Computed values

MnS2 (Pa-3), (001) surface, 10.9 Å film | PBEsol | work function 4.98 eV